Calculated properties

PBEsol (partly with r²SCAN force constants) + T-matrix and Boltzmann transport gives interstitial manganese (Mn(i)) in α-aluminum(III) oxide (R-3c) (charge +3, 2 unpaired electrons, no free-carrier scattering, 1e20 defects/cm³, averaged over directions) (remark: the same calculation in r2SCAN missed its lab check on dopants that give free carriers; the defect's scattering is probably a little low; leaves out scattering by the defect's spin or reorientation) a phonon thermal conductivity at 200 K of 43.3 W m-1 K-1, a phonon thermal conductivity at 400 K of 19.9 W m-1 K-1 and a phonon thermal conductivity at 600 K of 13.7 W m-1 K-1. HSE06 (partly with r²SCAN force constants) + T-matrix and Boltzmann transport predicts that substitutional nickel (NiC) in diamond (carbon) (charge +2, no free-carrier scattering, 1e20 defects/cm³) (remark: the same calculation in r2SCAN missed its lab check on dopants that give free carriers; from a small supercell, whose images affect the defect strongly) has a phonon thermal conductivity at 200 K of 1070 W m-1 K-1, a phonon thermal conductivity at 400 K of 566 W m-1 K-1 and a phonon thermal conductivity at 600 K of 479 W m-1 K-1. HSE06 (partly with r²SCAN force constants) + T-matrix and Boltzmann transport predicts that Hf on Mg's site in MgO (Fm-3m) (charge +1, 1 unpaired electron, no free-carrier scattering, 1e20 defects/cm³) (remark: the same calculation in r2SCAN missed its lab check on dopants that give free carriers; the defect's scattering is probably a little low; leaves out scattering by the defect's spin or reorientation) has a phonon thermal conductivity at 200 K of 45.6 W m-1 K-1, a phonon thermal conductivity at 400 K of 27.5 W m-1 K-1 and a phonon thermal conductivity at 600 K of 19.0 W m-1 K-1. r²SCAN + T-matrix and Boltzmann transport gives interstitial Au in wurtzite AlN (P63mc) (charge +1, no free-carrier scattering, 1e20 defects/cm³, averaged over directions) (remark: this method missed its lab check on dopants that give free carriers; the defect's scattering is probably a little low; rough, as an atom is too loosely held to be harmonic) a phonon thermal conductivity at 200 K of 100 W m-1 K-1, a phonon thermal conductivity at 400 K of 74.7 W m-1 K-1 and a phonon thermal conductivity at 600 K of 59.3 W m-1 K-1. PBEsol (partly with r²SCAN force constants) + T-matrix and Boltzmann transport gives palladium on the gallium site (PdGa) in hexagonal gallium mononitride (neutral, 3 unpaired electrons, 1e20 defects/cm³, averaged over directions) (remark: the same calculation in r2SCAN missed its lab check; leaves out scattering by the defect's spin or reorientation) a phonon thermal conductivity at 200 K of 170 W m-1 K-1, a phonon thermal conductivity at 400 K of 90.5 W m-1 K-1 and a phonon thermal conductivity at 600 K of 63.8 W m-1 K-1.